DFT results

Compound & Symmetry & Case & Theory & Computed largest eigenvalue gap in the neighborhood of the Fermi level [eV] & Computed electronic gap between occupied and empty levels [eV] & Total magnetic moment per cell [μ_B] & Largest local spin magnetic moment μ_spin [μ_B] \\
\hline
Zr2HfSiO8 & Cmm2 & neutral vacancy on the Zr sublattice (V_Zr) (site 2 of 2), 24 atoms per supercell & HSE & 2.056 & 0.000 & 3.998 & 0.742 \\